compound & space group & case & method & remark & result \\
\hline
In2Al2GaP4As & Imm2 & - & PBEsol+D3(BJ) & - & CBM effective mass 0.11 mₑ \\
W3B2 & P4/mbm & (101) facet, t_film = 9.7 Å & DFT-PBEsol & - & electronic density of states near the Fermi level (within about 0.2 eV) 0.571 states/eV per atom \\
ordered Ga0.6Al0.4P & C2 & (100) facet, t_film = 4.3 Å & HISS & - & electron affinity (EA) 3.95 eV \\
ZrTa4C5 & I4/mmm & - & HSEsol & - & electronic density of states near the Fermi level (within about 0.4 eV) 0.245 states/eV per atom \\
PbSbO2I & P2_1/m & (110) facet, t_film = 11.0 Å & DFT-r2SCAN & doubtful: it includes the strain energy of another functional's geometry & specific surface energy 0.34 J m-2 \\
ordered Mg0.5Hg0.5Te & P3m1 & (11-20) facet, t_film = 9.2 Å & DFT-PBEsol & - & electron affinity (EA) 3.97 eV \\
TaSnSSe3 & Pm & 2D sheet, 4 ML & HSE06+D3(BJ) & doubtful & work function Φ 5.24 eV \\
Cu2SnS3 & Cmc21 & (100) surface, 11.4 Å film & DFT (LDA) & doubtful: it includes the strain energy of another functional's geometry & specific surface energy 0.40 J m-2 \\
Ta2MoCo9 & P-3m1 & neutral vacancy on the tantalum sublattice (V_Ta), pure-element reservoirs, 36-atom supercell & PET-OMat-S (machine-learned potential) & - & ΔEf 3.93 eV \\
PdCu3 & I4/mmm & (100) facet, t_film = 7.4 Å & DFT-HSE06 & - & electronic density of states near the Fermi level (within about 0.2 eV) 0.230 states/eV per atom \\
PbTe2 & I4/mcm & P substituting for Te, 1 in 16 & rSCAN & doubtful: it includes the strain energy of another functional's geometry & ΔE_sub 0.94 eV \\
CaNi4AsP2 & P4/mmm & - & vdW-DF3-opt1 & - & electronic density of states near the Fermi level (within about 0.4 eV) 0.638 states/eV per atom \\
Pt2CuAl & I4/mmm & (100) facet, t_film = 4.0 Å & DFT-HSE06 & - & computed energy band gap 0.00 eV \\
InGaSn2 & P4/mmm & Zn substituting for Ga, 1 in 8 & DFT-r2SCAN & doubtful: the k-mesh, or the interpolation on it, may be too coarse & ΔE_sub 0.66 eV \\
Sc2Hf3ZrZn6 & I4mm & - & DFT-r2SCAN & - & electronic density of states near the Fermi level (within about 0.4 eV) 0.622 states/eV per atom; ΔE_mix vs. P4/mmm ScZr2Zn3 and P4/mmm ScHf2Zn3 -0.185 meV/atom \\
Al2O3 & Pm & substitutional mercury impurity at the aluminum site (Hg_Al) (site 6 of 6), 1 out of 12 & DFT-r2SCAN & - & total magnetic moment per cell 1 μ_B; maximum site-projected spin moment 0.249 μ_B \\
L12 AuCu3 & Pm-3m & Na substituting for Cu, 1 in 24 & DFT-HSE06 & - & electronic density of states near the Fermi level (within about 0.4 eV) 0.238 states/eV per atom \\
LaAl2C2 & P-3m1 & neutral La vacancy, 30-atom cell & DFT-PBEsol & - & electronic density of states near the Fermi level (within about 0.4 eV) 0.181 states/eV per atom \\
TlMnAsI6 & P312 & (11-20) facet, t_film = 11.0 Å & DFT-HSE06 & - & net magnetization 0.56 Bohr magnetons per atom \\
ZrCoSi & Pnma & (010) facet, t_film = 5.7 Å & PET-OMat-S (machine-learned potential) & - & specific surface energy 2.21 J m-2 \\
La2MnPt3As4 & P-4m2 & neutral Pt vacancy (4-fold site), 30-atom cell & DFT-PBEsol & not the ground state & electronic density of states near the Fermi level (within about 0.4 eV) 0.513 states/eV per atom; near-EF spin polarization -30.86 %; total magnetic moment per cell 10.79 μ_B; maximum site-projected spin moment 3.392 μ_B \\
Ga2AlAs3 & Cc & - & DFT-HSE06 & - & computed widest gap in the density of states around EF 1.764 eV; computed energy of the lowest unoccupied state relative to the highest occupied state 1.764 eV \\
BaTa5O8 & P4/m & neutral Ta vacancy (4-fold site), 28-atom cell, from the pure elements & DFT-r2SCAN & - & ΔEf 4.16 eV \\
SrNiSi2 & R-3m & (10-10) facet, t_film = 5.6 Å & MACE-MPA-0 (machine-learned potential) & - & specific surface energy 1.17 J m-2 \\
MoCu3Se4 & P-43m & neutral selenium on the molybdenum site (Se_Mo), pure-element reservoirs, 32-atom supercell & MACE-MPA-0 (machine-learned potential) & - & ΔEf 3.79 eV \\
SnSb3Te6 & Cm & 2D sheet, 2 ML & r²SCAN+D3(BJ) & - & work function Φ 4.90 eV \\
PbCuF4 & C2/m & - & DFT-PBEsol & - & cell parameter a 6.043 Å; b-axis length 5.740 Å; lattice parameter c 5.408 Å; D_calc 6.326 g/cc; nearest-neighbor distance averaged over all atoms 1.992 Å; angle β between the conventional lattice vectors a and c 104.0 ° \\
Ti3IrO & Cmcm & (110) facet, t_film = 8.6 Å & DFT-PBEsol & doubtful: the cells may differ in a second way, such as a distortion that only some of them made, so their differences needn't come from the stated change & specific surface energy 2.25 J m-2 \\
Ga3Al3As5Sb & Pm & neutral As vacancy (site 5 of 5), 24-atom cell, from the pure elements & DFT-PBEsol & - & ΔEf 3.42 eV \\
ordered Sc0.25In0.75N & R3m & - & DFT-HSE06 & - & computed widest gap in the density of states around EF 1.316 eV; computed energy of the lowest unoccupied state relative to the highest occupied state 1.316 eV \\
Ru4NiAl5 & P4/mmm & - & MACE-MPA-0 (machine-learned potential) & - & ΔEf -0.68 eV atom⁻¹ \\
Ge3Si4 & R-3m & neutral germanium self-interstitial (Ge_i), supercell of 42 atoms, under silicon-rich conditions & DFT-r2SCAN & - & ΔEf 4.03 eV \\